DFT results

Compound & Space group & Functional & Remark & Arithmetic mean of the Voigt and Reuss shear moduli [GPa] & Isotropic Young's modulus in the Voigt–Reuss–Hill (VRH) scheme [GPa] & Isotropic Poisson ratio (VRH) & Estimated Vickers hardness (empirical correlation) [GPa] & Polycrystalline longitudinal elastic wave velocity v$_{l}$ [km s⁻¹] & Polycrystalline shear wave velocity [km s⁻¹] \\
\hline
SiGeC3 & Cm & HSE12 & doubtful: the cell is unstable against strain in DFT & 158.9 & 382.9 & 0.205 & 24.00 & 9.797 & 5.971 \\